Task: estimate the at 0 K, r2SCAN result for 2H-AlN.
Answer: max. clamped EO coefficient rij 2.39 pm/V, maximum clamped electro-optic figure of merit n³r 21.6 pm/V and maximum clamped electro-optic figure of merit n³r/ε (ε along the field) 2.37 pm/V

Task: estimate the DFT-PBEsol result for tetragonal BCa3N4 [P4/mmm].
Answer: net spin moment 0.00 μ_B/atom

Q: What does r2SCAN, of the electrons alone, at long wavelengths give for cubic BaBrCl [F-43m]?
A: The birefringence is 0.000 and the index of refraction is 1.719.

Task: estimate the DFT-r2SCAN result for LiRuGa2 [P4/mmm].
Answer: net spin moment 0.00 μ_B/atom